compound & symmetry & functional & theoretical E$_{gap}$ [eV] \\
\hline
ZrZnSb$_2$ & R3m, rhombohedral & GGA-PBE & 0.1 \\
Ge$_4$S$_2$SeTe & Pm, monoclinic & HSE06@PBE & 1.1 \\